1. tetragonal FeHf2Ga2 (space group P4/mbm): r²SCAN net magnetic moment μ 0.33 μB/atom